Simulation summary

According to transition-state theory on r2SCAN+rVV10, dichlorobis(cyclopentadienyl)hafnium adsorbed on amorphous SiO₂ with 4.1 OH/nm² (1.45 nm² cell) (remark: not checked against measurements; one patch of a glass that a learned potential made; the reference surface relaxed to a lower form; the slab has a lower form) has an Arrhenius activation energy for molecular desorption (250 °C) of 1.21 eV, a log10 of the attempt frequency for molecular desorption in s⁻¹ at 250 °C of 18.4, a base-10 logarithm of the rate constant for desorption of the intact molecule in s⁻¹ at 150 °C of 4.0, a base-10 logarithm of the rate constant for desorption of the intact molecule in s⁻¹ at 250 °C of 6.7, a base-10 logarithm of the rate constant for desorption of the intact molecule in s⁻¹ at 350 °C of 8.6 and a base-10 logarithm of the rate constant for desorption of the intact molecule in s⁻¹ at 450 °C of 9.9.
At the transition-state theory on optB88-vdW//r2SCAN+rVV10 level, acetic acid adsorbed on bare ruthenium(0001) (1.01 nm² cell) (remark: not checked against measurements) shows an Arrhenius activation energy for molecular desorption (250 °C) of 0.88 eV, a base-10 logarithm of the rate constant for desorption of the intact molecule in s⁻¹ at 150 °C of 6.1, a base-10 logarithm of the rate constant for desorption of the intact molecule in s⁻¹ at 250 °C of 8.1, a base-10 logarithm of the rate constant for desorption of the intact molecule in s⁻¹ at 350 °C of 9.5 and a base-10 logarithm of the rate constant for desorption of the intact molecule in s⁻¹ at 450 °C of 10.5.
According to transition-state theory on rev-vdW-DF2//r2SCAN+rVV10, (cyclopentadienyl)tris(dimethylamido)hafnium adsorbed on a full inhibitor layer of pivalic acid (bound by tBuCOOH + NH2* → C5H9O2* + NH3; 3.4 per nm²), less one molecule per cell, on amorphous Si3N4 with 4.3 NH2 and 4.3 NH per nm² (1.16 nm² cell) (remark: not checked against measurements; one patch of a glass that a learned potential made; the slab has a lower form; with estimated vibrations) has an Arrhenius activation energy for molecular desorption (250 °C) of 0.65 eV, a base-10 logarithm of the rate constant for desorption of the intact molecule in s⁻¹ at 150 °C of 11.3 and a base-10 logarithm of the rate constant for desorption of the intact molecule in s⁻¹ at 250 °C of 12.8.
According to transition-state theory on r2SCAN+rVV10, bis(ethylbenzene)molybdenum adsorbed on a full inhibitor layer of acetylacetone (enol) (bound by Hacac + OH* → C5H7O2* + H2O; 3.6 per nm²) on amorphous Al₂O₃ with 7.2 OH/nm² (1.11 nm² cell) (remark: not checked against measurements; crowded by its periodic images; one patch of a glass that a learned potential made; the slab has a lower form; with estimated vibrations) has an Arrhenius activation energy for molecular desorption (250 °C) of 0.71 eV, a log10 of the attempt frequency for molecular desorption in s⁻¹ at 250 °C of 18.4, a base-10 logarithm of the rate constant for desorption of the intact molecule in s⁻¹ at 150 °C of 10.0, a base-10 logarithm of the rate constant for desorption of the intact molecule in s⁻¹ at 250 °C of 11.6 and a base-10 logarithm of the rate constant for desorption of the intact molecule in s⁻¹ at 350 °C of 12.7.
At the transition-state theory on r2SCAN+rVV10 level, bis(ethylcyclopentadienyl)ruthenium adsorbed on a full inhibitor layer of butanethiol (bound by BuSH + OH* → C4H9S* + H2O; 3.3 per nm²), less one molecule per cell, on amorphous HfO₂ with 6.7 OH/nm² (1.19 nm² cell) (remark: not checked against measurements; one patch of a glass that a learned potential made; with estimated vibrations) shows an Arrhenius activation energy for molecular desorption (250 °C) of 0.94 eV, a log10 of the attempt frequency for molecular desorption in s⁻¹ at 250 °C of 18.2, a base-10 logarithm of the rate constant for desorption of the intact molecule in s⁻¹ at 150 °C of 7.1, a base-10 logarithm of the rate constant for desorption of the intact molecule in s⁻¹ at 250 °C of 9.2 and a base-10 logarithm of the rate constant for desorption of the intact molecule in s⁻¹ at 350 °C of 10.6.
At the transition-state theory on optB88-vdW//r2SCAN+rVV10 level, MoCl5 adsorbed on a full inhibitor layer of trichloro(propyl)silane (bound by Si(nPr)Cl3 → SiC3H7* + 3 Cl*; 1.3 per nm²), less one molecule per cell, on bare W(110) (1.48 nm² cell) (remark: not checked against measurements; the inhibitors move aside, over an unknown barrier; with estimated vibrations) shows an Arrhenius activation energy for molecular desorption (400 °C) of 5.99 eV, a base-10 logarithm of the rate constant for desorption of the intact molecule in s⁻¹ at 250 °C of -39.0, a base-10 logarithm of the rate constant for desorption of the intact molecule in s⁻¹ at 400 °C of -26.2 and a base-10 logarithm of the rate constant for desorption of the intact molecule in s⁻¹ at 550 °C of -18.0.
According to transition-state theory on rev-vdW-DF2//r2SCAN+rVV10, (3-aminopropyl)triethoxysilane adsorbed on clean TiN(100) surface (1.16 nm² cell) (remark: not checked against measurements; crowded by its periodic images) has an Arrhenius activation energy for molecular desorption (250 °C) of 2.45 eV, a base-10 logarithm of the rate constant for desorption of the intact molecule in s⁻¹ at 150 °C of -6.4, a base-10 logarithm of the rate constant for desorption of the intact molecule in s⁻¹ at 250 °C of -0.8, a base-10 logarithm of the rate constant for desorption of the intact molecule in s⁻¹ at 350 °C of 3.0 and a base-10 logarithm of the rate constant for desorption of the intact molecule in s⁻¹ at 450 °C of 5.7.